r²SCAN predicts that HfNiRh4Zn2 in P4/mmm has a magnetisation of 0.23 T and a spin polarisation at Fermi level of 10 %. r²SCAN+SOC predicts that MoFe4Ni in F-43m has an orbital moments (spins along a, Mo) of -0.015 μB, an orbital moments (spins along a, Fe) of 0.039 μB and an orbital moments (spins along a, Ni) of 0.039 μB. r²SCAN gives ScRh4ZnAl2 in No. 123 a field gradient Vzz (Zn) of 0.25 ×10²¹ V/m², a field gradient's asymmetry (Zn) of 0.00, a quadrupole coupling size (Zn) of 0.748 MHz and a highest NQR line (Zn) of 0.224 MHz. r²SCAN+rVV10 shifted to the HSE06 gap gives ZrSeS in No. 156 a computed onset above band gap of 0.73 eV, an onset of direct absorption at 10 per μm of 2.16 eV, a direct absorption at 589 nm of 6.1 per μm and an efficiency of an ideal solar cell 0.5 μm thick by direct absorption of 12.4 %. r²SCAN+U gives CaCoF5 in No. 14 a formation energy of -3.04 eV/atom. r²SCAN+rVV10 gives C10H14O3S2 in No. 4 an elastic constant (C46) of 0.3 GPa. r²SCAN+rVV10 shifted to the HSE06 gap gives C8H18O4S4 in C2/c a refractive index at long wavelengths of 1.73, an electronic permittivity of 2.98, a refractive index at 589 nm of 1.76, a birefringence at long wavelengths of 0.116, a birefringence at 589 nm of 0.136 and a Abbe number of 34. r²SCAN+U gives CsCrV2O7 in No. 13 an elastic constant (C46) of -16.1 GPa. r²SCAN predicts that BaAg2Sn2 in I4/mmm has a mean Bader basin volume (Ba) of 28.4 Å³, a mean Bader basin volume (Ag) of 25.5 Å³ and a mean Bader basin volume (Sn) of 28.3 Å³. HSE gives Li2HfZrO2N2 in No. 123 a computed least direct gap of 0.66 eV, a computed band gap with spin-orbit coupling of 0.58 eV and a computed least direct gap with spin-orbit coupling of 0.58 eV. r²SCAN gives Ag2ScSn3Se6 in No. 12 a unscreened plasma energy of free electrons of 2.35 eV, a least unscreened plasma energy over polarisations of 2.11 eV, a lowest plasmon of 15.80 eV, a sunlight absorbed by an opaque piece of 61 %, a daylight through a 10 nm film of 30 % and a width of hyperbolic range of 0.00 eV. r²SCAN shifted to the HSE06 gap predicts that GdLuCu2O2Te2 in No. 99 has a refractive index at 589 nm (across c) of 3.20 and a refractive index at 589 nm (along c) of 3.11. r²SCAN gives K2ZnF4 in No. 139 an electron density of states mass of 0.53 m_e, an effective density of conduction states at 300 K of 9.7e+18 per cm³, a distance to the next conduction band of 2.85 eV, a hole mass of 1.3 m_e, a hole density of states mass of 3.1 m_e and an effective density of valence states at 300 K of 1.4e+20 per cm³. r²SCAN+rVV10 gives Rb3Y3ThTe8 in No. 166 a mean Bader charge (Rb) of 0.79 e, a mean Bader charge (Y) of 1.88 e, a mean Bader charge (Th) of 2.07 e and a mean Bader charge (Te) of -1.26 e. r²SCAN gives Ti5FeIr4 in No. 123 (remark: metallic, and in good metals electrons carry most of the heat) a bulk over shear modulus of 2.42, a longitudinal sound speed of 5.20 km/s, a transverse sound speed of 2.68 km/s, a mean sound speed of 3.01 km/s, a Debye temperature of 367 K and a minimum lattice thermal conductivity of 0.99 W/(m K). r²SCAN gives Rb2BaSnO4 in I-4 a mean electron effective mass of 0.45 m_e. r²SCAN+rVV10 predicts that Nb3SBrCl6 in No. 156 has a field gradient Vzz (Nb) of -9.90 ×10²¹ V/m², a field gradient's asymmetry (Nb) of 0.06, a quadrupole coupling size (Nb) of 76.6 MHz, a highest NQR line (Nb) of 12.8 MHz, a field gradient Vzz (S) of -1.88 ×10²¹ V/m² and a field gradient's asymmetry (S) of 0.00. r²SCAN predicts that Cs2RbScF6 in I4/m has an electron density of states mass of 0.48 m_e, an effective density of conduction states at 300 K of 8.3e+18 per cm³, a distance to the next conduction band of 0.21 eV, a hole mass of 29 m_e, a hole density of states mass of 28 m_e and an effective density of valence states at 300 K of 3.7e+21 per cm³. r²SCAN gives Ti5PdPt2 in No. 115 a formation energy of -0.76 eV/atom. r²SCAN gives TiCrGaC in No. 187 a mean interband ε2 from 800 to 2500 nm of 27. r²SCAN predicts that Ca2YPt4Ga3 in No. 115 has a bulk modulus of 101 GPa. r²SCAN predicts that NdPdAs in P63/mmc has a nearest neighbours (Pd–As) of 2.51 Å and a nearest neighbours (Nd–Pd) of 3.19 Å. r²SCAN predicts that Zr3PdCu2Al3 in No. 189 has a formation energy of -0.61 eV/atom. r²SCAN predicts that Bi2MgIrO6 in P21/c has a mean Bader basin volume (Bi) of 17.3 Å³, a mean Bader basin volume (Mg) of 4.7 Å³, a mean Bader basin volume (Ir) of 12.1 Å³ and a mean Bader basin volume (O) of 12.3 Å³. r²SCAN predicts that Mg3Cu2Ga9 in No. 71 has a permittivity at 633 nm (ε1) of -15 and a permittivity at 633 nm (ε2) of 36. HSE predicts that SrSiF in R-3m has a computed band gap of 0.83 eV. r²SCAN gives La4Ni3Zn in No. 25 a shear modulus of 8.3 GPa, a Young's modulus of 23.5 GPa, a Poisson ratio of 0.42, a density of 6.90 g/cm³, a hydrostatic bulk modulus of 49.7 GPa and a universal anisotropy index of 1.9. r²SCAN predicts that Ca2YTaN4 in No. 10 has a cohesive energy with spin-orbit coupling of 5.90 eV/atom. r²SCAN+rVV10 predicts that Ge2IrTe2Se2 in No. 12 has a band centre from the Fermi level (filled shells, Te 5s) of -11.28 eV, an electrons per atom (filled shells, Te 5p) of 4.0, a band centre from the Fermi level (filled shells, Te 5p) of -3.10 eV, an electrons per atom (filled shells, Se 4p) of 4.3 and a band centre from the Fermi level (filled shells, Se 4p) of -2.68 eV. r²SCAN gives RbGeF5 in P4/mmm an energy above hull of 20 meV/atom, a cohesive energy of 4.14 eV/atom and a density of 3.58 g/cm³. r²SCAN predicts that AuSb2P in No. 25 has a wavelength (dip in reflectance) of 540 nm and a reflectance (dip in reflectance) of 66 %. r²SCAN+U gives olivine LiCoPO4 a hole mass (along b) of 2.1 m_e, a hole mass (along c) of 4.1 m_e and a hole mass (along a) of 14 m_e.